Within r²SCAN, Mg3ZrCo8 (R3m) is found to have a calculated energy gap of 0.00 eV. tetragonal IrMnCaP₂ (I4̄m2) was studied in r²SCAN with spin–orbit coupling, where its anisotropy constant K equals 8.36 MJ/m³ and its magnetocrystalline anisotropy (MCA) equals 4.2 meV per magnetic atom. orthorhombic CuIr₂Zr₃ (Cmmm) was studied in r²SCAN, where its interband contribution to ε2 at 0.5 eV equals 73, its interband contribution to ε2 at 0.75 eV equals 45, its interband contribution to ε2 at 1 eV equals 39, its interband contribution to ε2 at 1.25 eV equals 33, its interband contribution to ε2 at 1.5 eV equals 23 and its interband contribution to ε2 at 2 eV equals 12. Within r²SCAN+U shifted to the HSE06 gap, ytterbium chromite orthochromite is found to have a RI at 589 nm (along a) of 2.33, a n (E ∥ b, λ = 589 nm) of 2.23 and an index of refraction along c at a wavelength of 589 nm of 2.13. Within r²SCAN, MnRhPtGa (I-4m2) is found to have a bandgap calculated with spin–orbit coupling (SOC) of 0.00 eV. Within r²SCAN, tetragonal NiZr₃ (P4/mmm) is found to have a V/N of 19.6 Å³/atom. orthorhombic SnIn₂Rh (Cmcm) was studied in r²SCAN, where its number of 5s electrons per tin atom in filled states equals 1.5, its DOS-weighted average of E − EF over occupied Sn 5s states equals -7.09 eV, its number of 5p electrons per tin atom in filled states equals 2.2 and its DOS-weighted average of E − EF over occupied Sn 5p states equals -3.63 eV. triclinic C₁₄H₂₈Eu₂N₄O₂₄ (P1̄) was studied in r²SCAN+rVV10 shifted to the HSE06 gap, where its index of refraction at 589 nm along a principal axis tilted 18° from b equals 1.58, its index of refraction at 46° to the a-axis for a wavelength of 589 nm equals 1.65 and its refractive index (589 nm, 52° from c) equals 1.71. orthorhombic lithium zinc iodide (Pnma) was studied in r²SCAN+rVV10, where its K0 equals 19 GPa. tetragonal Sn₂Y₂Ca (P4/mbm) was studied in r²SCAN, where its DOS(EF) equals 0.39 per eV per atom. tetragonal Rh₅La₂P₂ (P4/mmm) was studied in r²SCAN, where its volume-specific absorption cross-section σ_abs/V of a small sphere in H₂O (400–700 nm) equals 18 μm²/μm³ and its volume-specific absorption cross-section σ_abs/V of a small sphere in H₂O (700–1350 nm) equals 4.2 μm²/μm³. C2H12BI3N2 (P21/m) was studied in r²SCAN+rVV10, where its hole effective mass along c equals 0.10 m_e and its hole effective mass along the b axis equals 19 m_e. tetragonal SnIn₂Ag₉ (P4/mmm) was studied in r²SCAN, where its volume-specific absorption cross-section σ_abs/V of a small sphere in H₂O (400–700 nm) equals 20 μm²/μm³ and its volume-specific absorption cross-section σ_abs/V of a small sphere in H₂O (700–1350 nm) equals 1.5 μm²/μm³. cubic La₆CaTe₈ (Fm3̄m) was studied in r²SCAN+rVV10, where its electric field gradient Vzz at Ca equals 0.00 ×10²¹ V/m², its electric field gradient Vzz at La equals 0.66 ×10²¹ V/m², its asymmetry parameter η of the La EFG tensor equals 0.21, its absolute value of the nuclear quadrupole coupling constant of lanthanum equals 3.28 MHz and its highest NQR transition frequency for La equals 0.699 MHz. monoclinic NpBa₂Tl₃S₆ (C2/m) was studied in r²SCAN+rVV10, where its average electron effective mass equals 5.60 m_e. tetragonal PtRh₃Ba₂Sb₄ (P4̄m2) was studied in r²SCAN, where its unscreened Drude plasma frequency ħω_p equals 4.03 eV, its minimum unscreened ħω_p over polarizations equals 2.45 eV, its lowest bulk plasmon energy equals 12.64 eV, its negative of the ratio of the real to the imaginary part of the permittivity at 633 nm equals 0.13, its solar-weighted absorptance of an optically thick sample equals 44 % and its visible light transmission (VLT) through a 10 nm film equals 44 %. Within r²SCAN+U, monoclinic PuTl₃K₂O₆ (C2/m) is found to have a V/N of 19.0 Å³/atom. Within r²SCAN, monoclinic CuSmS₂ (P2₁/c) (remark: 4f levels left out) is found to have a band-gap shift per unit pressure of 2.5 meV/GPa, a calculated ∂Eg/∂(ln V) of -0.20 eV, a calculated aV (lowest direct gap) of -0.20 eV and a bulk modulus of elasticity of 83.4 GPa. Within r²SCAN+rVV10, tetragonal NpRb₂S₄ (I4/mmm) is found to have a Np spin moment magnitude (with SOC) of 1.39 μB. Within r²SCAN, rhombohedral Be₁₅Cu₂Hf₂ (R3̄m) is found to have a CIE 1976 lightness of 76, a CIE a* of 4, a b* value of 2 and a CIELAB chroma of 5. Within r²SCAN+rVV10, orthorhombic PuBaS₃ (Pnma) is found to have a formation enthalpy of -2.11 eV atom⁻¹. Within r²SCAN+U, tetragonal InFeNaF₆ (P4₂nm) is found to have an electric field gradient Vzz at Na of -0.78 ×10²¹ V/m², an asymmetry parameter η of the Na EFG tensor of 0.85, an absolute value of the nuclear quadrupole coupling constant of sodium of 1.95 MHz, a highest NQR transition frequency for Na of 1.09 MHz, an electric field gradient Vzz at Fe of 19.1 ×10²¹ V/m² and an asymmetry parameter η of the Fe EFG tensor of 0.20. tetragonal Cu₂BaSbAs (P4/nmm) was studied in r²SCAN, where its reflectance (λ = 450 nm) equals 42 %, its reflectance (λ = 550 nm) equals 31 %, its reflectance (λ = 633 nm) equals 28 % and its reflectance (λ = 650 nm) equals 30 %. Within r²SCAN+rVV10, rhombohedral Cu₃K₂RbSb₂ (R3̄m) is found to have an average electron effective mass of 0.39 m_e.